When a rocksalt MgO/ZnO (110) superlattice (2 and 2 cation planes in turn, stress-free, space group Pmmn, pseudocubic axes a ≤ b, single domain at 0 K and fixed strain) is calculated with r2SCAN+rVV10 with PBEsol's Born charges and ε∞ (remark: not checked against measurements; r2SCAN+rVV10 misses the rise in permittivity seen in real (Be,Mg)O films), the lowest principal static permittivity is 13.7, the middle principal static permittivity is 14.3 and the highest principal static permittivity is 16.2.

When the Zr-Ba pair (Zr_Hf–Ba_Hf) in baddeleyite-type HfO2 (charge -1, spin 1/2, about C1 symmetry, nucleus: Hf with 7 O at 2.00 to 2.74 Å, 2.74 Å from the atom with the most spin) is calculated with PBEsol on HSE06 geometries (remark: this charge is never the stable one), the net spin on the atom (in its Voronoi cell) is -0.006 electrons.

When Si_C near the nitrided SiO2/4H-SiC(11-20) interface (in 4H-SiC, d = 5.3 Å from interface 2, site CN = 4 (Si)) is calculated with TASK (remark: one site in one model; shallow levels aren't counted), the stable charge with the Fermi level at the VBM of 4H-SiC is 1 e and the stable charge with the Fermi level at the CBM of 4H-SiC is 0.00 e.

When wurtzite AlN with Ca on 8.33% of the cation sites and Hf on 8.33% of the cation sites ((0001) film at +3% biaxial strain, one quasi-random Al40Ca4Hf4N48 cell, uniform polarization reversal through the layered hexagonal structure) is calculated with HSE06 on r2SCAN+rVV10 geometries (remark: not checked against measurements), the switching barrier is 181.1 meV per formula unit.

We ran LAK on r2SCAN geometries on an O atom (bonded to 4 Ga; 2.59 Å from the defect) at an O vacancy (charge +2; the missing O was bonded to 3 Ga; nearest metals Ga at 1.9 Å, Ga at 1.9 Å, Ga at 2.0 Å, Ga at 3.1 Å and Ga at 3.2 Å) in Ga2O3 in the amorphous phase (remark: such values missed their lab check; a learned potential made the glass) and found that its quadrupole coupling C_Q of ¹⁷O is -3.69 MHz.

When an In atom (with a share of the trapped electrons; neighbours O at 2.09, 2.17, 2.17 and 2.17 Å; nearest metal In at 2.87 Å; 2.67 Å from the defect) at interstitial H (charge -1; as a hydroxyl; nearest metals Zn at 2.5 Å, Zn at 2.6 Å, In at 2.7 Å, In at 2.7 Å and In at 2.8 Å) in amorphous In-Zn oxide (In:Zn = 5:1) is calculated with LAK on r2SCAN geometries (remark: such values missed their lab check, which had only other elements; a learned potential made the glass; it may ionize in a larger cell; metals trap two of the electrons, and in HSE06 such forms are almost never as stable as charge +1), the quadrupole coupling C_Q of ¹¹⁵In is 129 MHz and the field-gradient asymmetry η is 0.89.

We ran DD-r2SCAN on Fe on B's site in BN in F-43m (net spin 4 μB at charge +1 and 5 μB at charge 0, in a metastable form at charge +1) (remark: a lower electronic state was found; such values missed their lab check) and found that its emission width at 0 K (electron capture at charge +1) is 0.56 eV.

We ran PBEsol at r2SCAN's lattice on the vacancy-P pair (v_Cd–P_Te) in CdTe (charge -2, C3v symmetry, local vibrational mode: the highest of 2, 2-fold degenerate) and found that its harmonic wavenumber (64-site cell, one k-point) is 295 cm-1.

When crystalline BP (F-43m) containing 3.12 S_P impurities per hundred P sites (1.3×10²¹ cm⁻³) (neutral dopants on a regular lattice, r2SCAN cell of the dopant-free crystal, SOC off) is calculated with HSE06 on r2SCAN geometries (remark: not checked against measurements), the number of free electrons per dopant is 1 and the calculated band gap of the undoped host is 1.961 eV.

When polar orthorhombic (Pca21) ZrO2 with Sc on 12.5% of the cation sites and compensating vacancies on 3.12% of the O sites (clamped to the polar phase's (111) plane at 0% biaxial strain, in its own lowest orientation, one quasi-random Zr28Sc4O62 cell) is calculated with r2SCAN (remark: not checked against measurements; the polar phase is strongly distorted; the best-oriented polar phase is strongly distorted), the energy relative to the polar Pca21 film is 0.0 meV per formula unit.

We ran transition-state theory on r2SCAN+rVV10 on the reaction O-ZrI3* + NH3 → O-ZrI2(NH2)* + HI (co-reactant's ligand exchange; following O-H* + ZrI4 → O-ZrI3* + HI; the grafted Zr is bonded to one O and one OH of the surface) on α-cristobalite SiO2(101) slab with 4.9 single Si–OH groups per square nanometer of surface (1.63 nm² supercell) (remark: this method missed its lab check on barriers; the products lie above the transition state) and found that its log10 of the rate of crossing the barrier in s⁻¹ (from the gas at 1 Torr, per free site, 300 °C) is -2.3, its log10 of the rate of crossing the barrier in s⁻¹ (from the gas at 1 Torr, per free site, 400 °C) is -1.7, its log10 of the rate constant of crossing the barrier in s⁻¹ (from the adsorbed state, 100 °C) is -8.2, its log10 of the rate constant of crossing the barrier in s⁻¹ (from the adsorbed state, 200 °C) is -3.8, its log10 of the rate constant of crossing the barrier in s⁻¹ (from the adsorbed state, 300 °C) is -0.9 and its log10 of the rate constant of crossing the barrier in s⁻¹ (from the adsorbed state, 400 °C) is 1.1.

When Fe_3 on ML 1T-HfS2 (most favorable adsorption geometry found, cluster unreacted with the surface) is calculated with rev-vdW-DF2 (remark: the same calculation in r2SCAN+rVV10 missed its lab check; a much lower form may have been missed; the heaped form may be barely stable, or a saddle), the binding energy per atom against isolated adatoms (positive if bound) is -0.28 eV, the energy per atom relative to the bulk metal is 1.43 eV and the binding energy per atom against free atoms (positive if bound) is 3.60 eV.

When CH2NH on the Al/Cu-terminated η2-CuAl(001) surface, with a the longest and b the shortest cell axis is calculated with rev-vdW-DF2 (remark: this method missed its lab check), the adsorption energy (negative if bound) is -2.18 eV and the formation energy (against CH4(g), NH3(g) and H2(g)) is 0.22 eV.

When an ordered monolayer of the carboxylic acid C7H5F9O2 (R-COOH → RCOO* + ½ H2, R = 1H,1H,2H,2H-perfluorohexyl) on bare (0001)-oriented cobalt surface (molecular coverage 2.72 nm⁻², 1 per periodic cell) is calculated with BEEF-vdW on rev-vdW-DF2 geometries (remark: this kind of calculation missed its lab check; such changes were mostly too negative), the change in work function on coating is -0.46 eV.

We ran HSE06 ΔSCF on r2SCAN geometries on an O atom (neighbours Zn at 1.92 Å (which has 4 O), Zn at 2.01 Å (5 O), In at 2.03 Å (6 O), In at 2.54 Å (5 O)) in amorphous 2:1:3 indium-gallium-zinc oxide (defect-free quenched configuration #4) (remark: not checked against measurements; a learned potential made the glass) and found that its core-level O 1s binding-energy shift (relative to its element's mean in the defect-free film) is -0.36 eV.

We ran rev-vdW-DF2 on r2SCAN+rVV10 geometries on single Re atom on freestanding 1T-ZrS2 monolayer with one S vacancy in the top S layer (remark: not checked against measurements; a trap on the path costs more to leave) and found that its barrier to pass through the sheet from where it lands (from above) is 1.15 eV and its barrier to pass through the sheet from where it lands (from below) is 1.89 eV.